Simulation summary

PBEsol gives Cu on Si's site in 4H-SiC (P63mc) (4H polytype, hexagonal (h) Si site, charge -2, 1 unpaired electron) (remark: rough, as its electronic state depends on the k-points; sensitive to a small gap between the defect's levels) an on-site force constant of Cu (softest direction) of 8.1 eV/Å², an on-site force constant of Cu (intermediate direction) of 10.9 eV/Å² and an on-site force constant of Cu (stiffest direction) of 11.3 eV/Å².